Calculated properties

| formula | symmetry | functional | result |
|---|---|---|---|
| monoclinic CsSiTe₃ | Cc, monoclinic | r2SCAN+rVV10 | cell volume per atom 38.1 Å3/atom |
| Ba2AgF8 | Immm | r2SCAN meta-GGA | elastic stiffness constant C44 34.0 GPa; elastic stiffness constant C55 22.0 GPa; elastic stiffness constant C66 19.1 GPa |
| orthorhombic C₄H₇AsO₂S₂ | Fdd2, orthorhombic | HSE06 hybrid DFT | calculated lowest direct bandgap 4.39 eV; calculated band gap including spin-orbit coupling 4.35 eV |
| orthorhombic Cr₂Bi₆O₁₅ | Ccc2, orthorhombic | r2SCAN meta-GGA | theoretical density 7.22 g/cm^3 |
| cubic Mg₂₃Y₆C | Fm-3m, cubic | r2SCAN meta-GGA | shear elastic modulus 26.2 GPa; E-modulus 65.5 GPa; Poisson's ratio ν 0.25; theoretical density 2.57 g/cm^3; bulk modulus 43.8 GPa; A^U 0.98 |
| Ca3Si2O7 | Ima2 | r2SCAN meta-GGA | Si 3p electron count per atom (filled states) 0.9; band center ε_3p − E_VBM of occupied Si states -3.45 eV; O 2p electron count per atom (filled states) 5.3; band center ε_2p − E_VBM of occupied O states -1.88 eV |
| orthorhombic FeLaC | Fmmm, orthorhombic | r2SCAN+rVV10 | main component V_zz of the EFG tensor at La -10.4 ×10²¹ V/m²; lanthanum electric field gradient (EFG) asymmetry parameter 0.38; modulus of the lanthanum nuclear quadrupole coupling e²Qq/h 51.6 MHz; frequency of the uppermost La NQR line 10.9 MHz; main component V_zz of the EFG tensor at Fe -1.32 ×10²¹ V/m²; iron electric field gradient (EFG) asymmetry parameter 0.48 |
| La2Mg6Si3 | P-62m | r2SCAN meta-GGA | B_0 57 GPa |